First-principles data

We ran r2SCAN+rVV10 on the reaction O-H* + HfCp(OMe)3 → O-Hf(C5H5)(OMe)2* + MeOH (HfCp(OMe)3 = (cyclopentadienyl)trimethoxohafnium) at a full inhibitor layer of butanethiol (bound by BuSH + OH* → C4H9S* + H2O; 3.3 per nm²) on a-HfO2 (6.7 OH/nm²) (simulation cell cross-section 1.19 nm²) (remark: a surface atom is drawn up, over an unknown barrier; an unconfirmed saddle; one patch of a glass that a learned potential made) and found that its shorter of the two reacting H-O distances at the TS is 1.21 Å, its longer of the two reacting H-O distances at the TS is 1.21 Å, its shorter of the two reacting Hf-O distances at the TS is 2.22 Å and its longer of the two reacting Hf-O distances at the TS is 2.23 Å. When the reaction [C4H2S]H* + RuO4 → [C4H2S]ORuO2(OH)* at a full inhibitor layer of thiophene (bound by thiophene → C4H3S* + ½ H2; 4.7 per nm²) on bare Cu(111) surface (simulation cell cross-section 1.48 nm²) is calculated with r2SCAN+rVV10, the length of the reacting H–O bond in the transition-state structure is 1.79 Å, the length of the reacting C–O bond in the transition-state structure is 1.75 Å and the length of the reacting C–H bond in the transition-state structure is 1.11 Å. We ran r2SCAN+rVV10 on the reaction Ru(EtCp)2 → C14H17Ru* + H* (by C-H scission; Ru(EtCp)2 = bis(ethylcyclopentadienyl)ruthenium) at a full inhibitor layer of butanethiol (bound by BuSH + OH* → C4H9S* + H2O; 3.8 per nm²), less one molecule per cell, on disordered RuO2/Ru(0001) with 3.8 OH nm⁻², a stand-in for ruthenium's native oxide (simulation cell cross-section 1.57 nm²) (remark: an unconfirmed saddle; its electronic state is in doubt; one patch of a glass that a learned potential made; the reference layer relaxed to a lower form) and found that its length of the reacting H–O bond in the transition-state structure is 1.14 Å, its length of the reacting C–H bond in the transition-state structure is 1.53 Å and its length of the reacting C–Ru bond in the transition-state structure is 2.48 Å. When the reaction [C10H22Si]H* + RuO4 → [C10H22Si]ORuO2(OH)* at a full inhibitor layer of (dimethylamino)dimethyl(octyl)silane (bound by SiMe2(nOct)(NMe2) + H* → SiC10H23* + C2H7N; 2.8 per nm²) on amorphous SiO2 with 4.1 OH per nm² (1.45 nm² cell) is calculated with r2SCAN+rVV10 (remark: one patch of a glass that a learned potential made; the reference layer relaxed to a lower form; the slab has a lower form), the length of the reacting H–O bond in the transition-state structure is 1.17 Å, the length of the reacting C–O bond in the transition-state structure is 2.53 Å and the length of the reacting C–H bond in the transition-state structure is 1.41 Å.